Simulation summary

amorphous-phase GeO₂, reaction Ge-O + CH3OH → Ge-OCH3 + H-O of one molecule with one Ge-O bond, for one 1.77 Å bond taken because it yields a low product, with the molecule placed alongside but not yet reacted, the attacked Ge being bonded to 4 O and the leaving O to 2 Ge at an angle of 111° to that bond; r²SCAN+rVV10 (remark: a learned potential made the glass; other bonds change too); d(Ge–O) between the attacked and leaving atoms: 1.78 Å; distance between the attacked Ge and the O of the molecule: 2.01 Å; d(O_molecule–H_transferred): 0.98 Å; interatomic distance between the departing O and the migrating H: 2.34 Å